{"formula": "monoclinic Ge4C(110) surface", "sg": "C2/m", "case": "10.8 Å film", "xc": "BEEF-vdW", "density of states N(E) averaged over approximately EF ± 0.2 eV [states/eV per atom]": 0.179}
{"formula": "trigonal TaCrGaC(11-20) surface", "sg": "P-3m1", "case": "6.0 Å film", "xc": "DFT-HSE06", "magnetic moment per atom [Bohr magnetons per atom]": 0.68}
{"formula": "Pd8AgZn2", "sg": "C2/m", "case": "neutral Ag-on-Pd antisite (site 1 of 4), 33-atom cell", "xc": "DFT-r2SCAN", "density of states N(E) averaged over approximately EF ± 0.4 eV [states/eV per atom]": 0.656}
{"formula": "CeOsSi3", "sg": "I4mm", "case": "(100) surface, 10.4 Å film", "xc": "DFT-PBEsol", "density of states N(E) averaged over approximately EF ± 0.2 eV [states/eV per atom]": 1.288}
{"formula": "trigonal Co2Pt3Ni(0001) surface", "sg": "P-3m1", "case": "12.9 Å film", "xc": "r²SCAN+rVV10", "magnetic moment per atom [Bohr magnetons per atom]": 0.96}
{"formula": "BaTiO3", "sg": "C2221", "case": "As substituting for O (site 5 of 5), 1 in 18", "xc": "r²SCAN+D3(BJ)-ATM", "computed width of the largest electronic gap close to EF [eV]": 0.286, "computed E_gap (HOMO-LUMO) [eV]": 0.000, "experimental value": "BaTiO3 (P4mm): band gap 3.3 eV (n-type)"}
{"formula": "hexagonal ordered Hf0.5Zr0.5N", "sg": "P-6m2", "case": "point defect Mo_Zr, 1 in 9", "xc": "DFT-HSE06", "density of states N(E) averaged over approximately EF ± 0.4 eV [states/eV per atom]": 0.212}
{"formula": "tetragonal potassium hexachloroniobate(IV)", "sg": "P4/mnc", "case": "point defect I_Cl (1-fold site), 1 in 24", "xc": "DFT-PBEsol", "density of states N(E) averaged over approximately EF ± 0.4 eV [states/eV per atom]": 0.778}
{"formula": "Zr8Cu2FeNi", "sg": "P422", "xc": "EAM (force field)", "polycrystalline shear wave velocity [km s⁻¹]": 2.094, "Debye temperature from elastic wave velocities [K]": 268.4}
{"formula": "monoclinic SrSn2Te3", "sg": "C2/m", "case": "point defect S_Te (site 1 of 2), 1 in 15", "xc": "optB88-vdW", "remark": "doubtful: the cells may differ in a second way, such as a distortion that only some of them made, so their differences needn't come from the stated change", "ΔE_sub [eV]": -0.72}
{"formula": "trigonal CsK2At3(10-10) surface", "sg": "P-3m1", "case": "13.5 Å film", "xc": "DFT-HSE06", "conduction band minimum below the vacuum level [eV]": 2.06}
{"formula": "hexagonal caesium graphite(10-10) surface", "sg": "P6/mmm", "case": "12.9 Å film", "xc": "rSCAN", "WF [eV]": 2.94}
{"formula": "tetragonal Mo2CoNi(100) surface", "sg": "I4/mmm", "case": "7.4 Å film", "xc": "DFT (LDA)", "WF [eV]": 4.71}
{"formula": "hexagonal CrRu5", "sg": "P-62m", "xc": "DFT-PBEsol", "mean atomic volume [Å3/atom]": 13.0}
{"formula": "monoclinic TaSn3S8", "sg": "C2/m", "case": "sheet, 2 layers", "xc": "HSE06+D3(BJ)", "WF [eV]": 5.55}
{"formula": "trigonal ordered Mg0.125Hg0.5Zn0.375S", "sg": "P3m1", "case": "neutral point defect V_Hg (site 4 of 4), 48-atom cell, from the pure elements", "xc": "SCAN+rVV10", "remark": "doubtful: it includes the strain energy of another functional's geometry", "ΔEf [eV]": 2.62}